Computed values

clean W(110), Mo(CO)6 adsorbed on a full inhibitor layer of butyltrihydroxysilane (bound by Si(nBu)(OH)3 → SiC4H11O3* + ½ H2; 5.4 per nm²), less one molecule per cell,, 1.48 nm² supercell; transition-state theory on r2SCAN+rVV10 (remark: not checked against measurements; the reference layer relaxed to a lower form; with estimated vibrations); activation energy for molecular desorption from the Arrhenius equation at 250 °C 0.48 eV; log10 of the pre-exponential factor for molecular desorption in s⁻¹ at 250 °C 16.4; log10 of the molecular desorption rate constant in s⁻¹ at 150 °C 10.7; log10 of the molecular desorption rate constant in s⁻¹ at 250 °C 11.8; log10 of the molecular desorption rate constant in s⁻¹ at 350 °C 12.5
freestanding (110)-oriented film of TiO2 in the α-PbO2 structure (Pbcn, 4 cation layers thick), pristine surface, indexed using lattice parameters 4.5, 5.5 and 4.9 Å; r2SCAN+rVV10 (remark: the same calculation in HSE06 missed its lab check; the k-mesh can miss a band edge); mean bulk-based ionization potential (IP) of the top and bottom surfaces 7.50 eV
gas-phase ligand-exchange reaction TiI4 + SiCl4 → TiClI3 + SiCl3I; transition-state theory with Eckart tunneling on r2SCAN-D4//ωB97X-D3(BJ) (remark: not checked against measurements); common logarithm of the high-pressure limiting rate coefficient in cm³ molecule⁻¹ s⁻¹ at 100 °C -32.9; common logarithm of the high-pressure limiting rate coefficient in cm³ molecule⁻¹ s⁻¹ at 200 °C -29.0; common logarithm of the high-pressure limiting rate coefficient in cm³ molecule⁻¹ s⁻¹ at 300 °C -26.5; common logarithm of the high-pressure limiting rate coefficient in cm³ molecule⁻¹ s⁻¹ at 400 °C -24.7
one Sb atom on free-standing pristine monolayer 1H-WSe2; r2SCAN+rVV10 (remark: not checked against measurements; assumes that the spin changes freely); activation energy for penetration of the sheet from the site where it lands 5.52 eV